Formula & Symmetry & Case & Functional & Remark & Result \\
\hline
aluminum selenide (AlSe) & P-6m2, hexagonal & - & r²SCAN+rVV10 and r²SCAN & signs depend on the cell's orientation & d$_{22}$ 1.3 pC/N \\
ordered Mg$_{0.5}$Hg$_{0.5}$S & R3m, rhombohedral & - & r²SCAN & - & mean LO phonon frequency ω$_{LO}$ 29 meV \\
magnesium indium fluoride (MgIn$_2$F$_4$) & C2/c, monoclinic & - & r²SCAN & - & high-frequency dielectric constant 4.50; lattice contribution to the static dielectric constant 11.6; refractive index (RI) 2.12; birefringence Δn 0.349; normal-incidence reflectivity from ε$_∞$ 0.129; α$_{el}$ 15.0 Å³ per formula unit \\
WSeS & P-6m2, hexagonal & - & r²SCAN+rVV10 & - & one-dimensional r.m.s. amplitude of vibration of tungsten atoms at 0 K 0.027 Å; one-dimensional r.m.s. amplitude of vibration of selenium atoms at 0 K 0.035 Å; one-dimensional r.m.s. amplitude of vibration of sulfur atoms at 0 K 0.043 Å \\
sodium terbium selenide (NaTbSe$_2$) & R-3m, rhombohedral & - & r²SCAN+rVV10 & - & vibrational free energy at 50 K 24 meV atom⁻¹; vibrational free energy at 100 K 19 meV atom⁻¹; vibrational free energy at 200 K -4 meV atom⁻¹; vibrational free energy at 298 K -39 meV atom⁻¹; vibrational free energy at 600 K -188 meV atom⁻¹; vibrational free energy at 1000 K -447 meV atom⁻¹ \\
RhLaBN & P4/nmm, tetragonal & - & r²SCAN & - & SC transition temperature (mu star = 0.10) 0.00 K; SC transition temperature (mu star = 0.16) 0.00 K \\
Y2HfN3 & P-3m1 & - & r²SCAN & - & root-mean-square Fermi velocity 0.88 ×10⁶ m/s; ħω_ln 35 meV; root-mean-square phonon energy ħω_2 weighted by electron–phonon coupling 44 meV; λ⟨(ħω)²⟩ 740 meV²; energy below which phonons contribute 50% of the EPC constant λ 50 meV; phonon cutoff energy 71 meV \\
strontium manganese zirconium sulfide (Sr$_2$MnZrS$_5$) & Cmc2$_1$, orthorhombic & - & r²SCAN & without LO-TO splitting & highest phonon wavenumber at q = 0 (without LO–TO splitting) 358 cm^-1 \\
rubidium lithium molybdenum oxide (RbLiMoO$_4$) & Cc, monoclinic & - & r²SCAN & signs depend on the cell's orientation & Pockels coefficient r$_{62}$ 1.21 pm/V; Pockels coefficient r$_{33}$ 1.19 pm/V; Pockels coefficient r$_{53}$ -0.99 pm/V; Pockels coefficient r$_{31}$ -0.74 pm/V; Pockels coefficient r$_{51}$ -0.72 pm/V; Pockels coefficient r$_{23}$ -0.63 pm/V \\
PdBiSbO$_6$ & P312, trigonal & holes & HSE06+SOC & - & thermopower S with 1e+18 carriers/cm³ at 600 K 591 μV K⁻¹; thermopower S with 1e+19 carriers/cm³ at 600 K 397 μV K⁻¹; thermopower S with 1e+20 carriers/cm³ at 600 K 234 μV K⁻¹; thermopower S with 1e+21 carriers/cm³ at 600 K 129 μV K⁻¹ \\
ordered Mg$_{0.25}$Hg$_{0.25}$Cd$_{0.5}$Se & I-42m, tetragonal & - & r²SCAN+SOC & The undoped crystal's own electrons and holes change the coefficient by 10 μV/K or more up to 10¹⁸ per cm³ at 900 K, and the second set's often at heavier doping and lower temperature too. Those values hang on the gap, and on giving electrons and holes the same relaxation time. r2SCAN usually makes a gap too narrow. HSE06 gives these bands a gap of 1.50 eV & S$_{undoped}$(600 K) with DOS scattering -874 μV K⁻¹; S$_{undoped}$(900 K) with DOS scattering -575 μV K⁻¹ \\
strontium indium aluminum telluride (SrInAlTe$_4$) & P4/nbm, tetragonal & holes & r²SCAN+SOC & The undoped crystal's own electrons and holes change the coefficient by 10 μV/K or more up to 10¹⁸ per cm³ at 900 K, and the second set's often at heavier doping and lower temperature too. Those values hang on the gap, and on giving electrons and holes the same relaxation time. r2SCAN usually makes a gap too narrow. HSE06 gives these bands a gap of 1.27 eV & maximum S²σ/τ at room temperature 10 ×10¹⁰ W/(m K² s); maximum S²σ/τ at 600 K 22 ×10¹⁰ W/(m K² s); maximum S²σ/τ at 900 K 30 ×10¹⁰ W/(m K² s) \\
strontium palladium tin oxide (Sr$_2$PdSn$_2$O$_8$) & C2/m, monoclinic & at a temperature of 600 K & r²SCAN & - & median mean free path Λ of thermal energy carriers 36 nm; median velocity of the phonons responsible for heat conduction 2.9 km s⁻¹; thermal-conductivity-weighted median phonon lifetime 11 ps \\
CdGa2Cl8 & C2/m & - & r²SCAN+rVV10 & without LO-TO splitting & highest phonon wavenumber at q = 0 (without LO–TO splitting) 416 cm^-1 \\
BaSrTi2O6 & P4/mmm & electrons & r²SCAN+SOC & - & thermopower S with 1e+18 carriers/cm³ at 600 K -711 μV K⁻¹; thermopower S with 1e+19 carriers/cm³ at 600 K -513 μV K⁻¹; thermopower S with 1e+20 carriers/cm³ at 600 K -317 μV K⁻¹; thermopower S with 1e+21 carriers/cm³ at 600 K -139 μV K⁻¹ \\
AgIn3P2Te2 & P-4m2 & - & r²SCAN+rVV10 & - & calculated band gap 0.3 eV \\
silver scandium hafnium sulfide (AgScHfS$_4$) & Imma, orthorhombic & - & r²SCAN & - & total (electronic + ionic) dielectric constant 20 \\
C10H12CdN4O4 & P-1 & - & r²SCAN+rVV10 & - & averaged Cd self-IFC 135 N/m; averaged C self-IFC 826 N/m; averaged O self-IFC 403 N/m; averaged N self-IFC 746 N/m; averaged H self-IFC 225 N/m \\
Ag3Sn2Ge3P6 & I-43m & at 300 K & r²SCAN & - & cutoff frequency for 50% of the phonon heat transport 35 cm^-1; cutoff frequency for 90% of the phonon heat transport 279 cm^-1 \\
BaGa2O4 & Ama2 & holes & HSE06+SOC & - & thermopower S with 1e+18 carriers/cm³ at 900 K 839 μV K⁻¹; thermopower S with 1e+19 carriers/cm³ at 900 K 641 μV K⁻¹; thermopower S with 1e+20 carriers/cm³ at 900 K 443 μV K⁻¹; thermopower S with 1e+21 carriers/cm³ at 900 K 247 μV K⁻¹ \\
rhombohedral CsGeI$_3$ & - & - & r²SCAN+rVV10 and r²SCAN & - & elastic tensor component C$_{11}$ 29.7 GPa; elastic tensor component C$_{12}$ 8.6 GPa; elastic tensor component C$_{13}$ 8.0 GPa; elastic tensor component C$_{33}$ 20.1 GPa; elastic tensor component C$_{44}$ 9.0 GPa; elastic tensor component C$_{14}$ 2.3 GPa \\
ordered Hf$_{0.5}$Zr$_{0.5}$O$_2$ & Cmmm, orthorhombic & holes & HSE06+SOC & - & thermopower S with 1e+18 carriers/cm³ at room temperature 574 μV K⁻¹; thermopower S with 1e+19 carriers/cm³ at room temperature 377 μV K⁻¹; thermopower S with 1e+20 carriers/cm³ at room temperature 188 μV K⁻¹; thermopower S with 1e+21 carriers/cm³ at room temperature 55 μV K⁻¹ \\
magnesium indium selenide (MgIn$_2$Se$_4$) & R-3m, rhombohedral & at a temperature of 600 K & r²SCAN+rVV10 & - & lattice thermal conductivity κ$_L$ in the a direction 3.9 W m⁻¹ K⁻¹; LTC along the b-axis 3.9 W m⁻¹ K⁻¹; κ$_L$,c 0.74 W m⁻¹ K⁻¹ \\
magnesium zinc oxide (MgZnO$_2$) & Pmc2$_1$, orthorhombic & - & r²SCAN & - & high-frequency dielectric constant 3.39; lattice contribution to the static dielectric constant 3.65; refractive index (RI) 1.84; birefringence Δn 0.029; normal-incidence reflectivity from ε$_∞$ 0.088; α$_{el}$ 5.00 Å³ per formula unit \\